{"compound": "β-AlAu2Cu", "method": "r2SCAN", "mean atoms-in-molecules (AIM) basin volume for Au [Å^3]": 21.5, "mean atoms-in-molecules (AIM) basin volume for Cu [Å^3]": 11.1, "mean atoms-in-molecules (AIM) basin volume for Al [Å^3]": 6.4}
{"compound": "La2Pt4CuP3", "space_group": "P-4m2", "method": "r2SCAN", "mean atoms-in-molecules (AIM) basin volume for La [Å^3]": 19.9, "mean atoms-in-molecules (AIM) basin volume for Pt [Å^3]": 20.1, "mean atoms-in-molecules (AIM) basin volume for Cu [Å^3]": 12.2, "mean atoms-in-molecules (AIM) basin volume for P [Å^3]": 15.6}
{"compound": "ScNiZnAl", "space_group": "F-43m", "method": "r2SCAN", "mean atoms-in-molecules (AIM) basin volume for Sc [Å^3]": 10.4, "mean atoms-in-molecules (AIM) basin volume for Ni [Å^3]": 18.9, "mean atoms-in-molecules (AIM) basin volume for Zn [Å^3]": 17.8, "mean atoms-in-molecules (AIM) basin volume for Al [Å^3]": 11.4}
{"compound": "(NH4)2SrFe(CN)6·2H2O", "space_group": "C2/c, monoclinic", "method": "r2SCAN+rVV10", "mean atoms-in-molecules (AIM) basin volume for Sr [Å^3]": 17.2, "mean atoms-in-molecules (AIM) basin volume for Fe [Å^3]": 7.8, "mean atoms-in-molecules (AIM) basin volume for C [Å^3]": 10.3, "mean atoms-in-molecules (AIM) basin volume for O [Å^3]": 19.0, "mean atoms-in-molecules (AIM) basin volume for N [Å^3]": 19.2, "mean atoms-in-molecules (AIM) basin volume for H [Å^3]": 2.6}
{"compound": "BMo2Ru6", "space_group": "Fm-3m, cubic", "method": "r2SCAN", "mean atoms-in-molecules (AIM) basin volume for Mo [Å^3]": 13.4, "mean atoms-in-molecules (AIM) basin volume for Ru [Å^3]": 14.5, "mean atoms-in-molecules (AIM) basin volume for B [Å^3]": 5.7}
{"compound": "Ba6Br3HPd2", "space_group": "C2/m, monoclinic", "method": "r2SCAN+rVV10", "mean atoms-in-molecules (AIM) basin volume for Ba [Å^3]": 31.7, "mean atoms-in-molecules (AIM) basin volume for Pd [Å^3]": 41.3, "mean atoms-in-molecules (AIM) basin volume for H [Å^3]": 17.8, "mean atoms-in-molecules (AIM) basin volume for Br [Å^3]": 41.2}
{"compound": "F6Li2Pu", "space_group": "P-31m, trigonal", "method": "r2SCAN+U", "mean atoms-in-molecules (AIM) basin volume for Li [Å^3]": 2.8, "mean atoms-in-molecules (AIM) basin volume for Pu [Å^3]": 16.1, "mean atoms-in-molecules (AIM) basin volume for F [Å^3]": 14.2}
{"compound": "NiAs-type SeTi", "space_group": "P6_3/mmc, hexagonal", "method": "r2SCAN", "mean atoms-in-molecules (AIM) basin volume for Ti [Å^3]": 11.2, "mean atoms-in-molecules (AIM) basin volume for Se [Å^3]": 24.9}